First-principles data

r²SCAN+D3(BJ) predicts that a neutral Mo vacancy (site 2 of 2) in NbWMo2Se8 (Pmm2) (24-atom cell, from the pure elements) has a formation energy of 5.65 eV.
r²SCAN+SOC predicts that a neutral Bi vacancy in rock-salt YBi (Fm-3m) (32-atom cell, Y-rich) (remark: doubtful: it includes the strain energy of another functional's geometry) has a formation energy of 1.00 eV.
DFT-PBEsol gives NiCoSi2(110) (No. 25) (8.6 Å thick film) a surface energy σ of 1.50 J/m^2.
DFT-PBEsol gives an Al-on-Sn substitution in a sheet of SnSb2Te4 (+1% in-plane biaxial strain, 1 in 4 substituted) a WF of 4.50 eV.
PBE+D3(BJ) predicts that Al3Ga2P2As3 (No. 8) (remark: doubtful: it includes the strain energy of another functional's geometry) has a ΔHf of -0.43 eV atom⁻¹.
MACE-MPA-0 (machine-learned potential) predicts that SnTiNi2O6 (No. 146) has a K0 of 173 GPa.
PET-OMAD-S (machine-learned potential) gives Ge5C3 (No. 215) a K0 of 132 GPa.
SevenNet-l3i5 (machine-learned potential) gives an As-on-Se substitution (next to 3 Pt) in PtSn2S4Se2 (No. 156) (1 out of 8) (remark: doubtful: it includes the strain energy of another functional's geometry) a ΔE_sub of 0.39 eV.